r²SCAN gives NaICl4 (I4/mcm) an electronic permittivity of 4.10.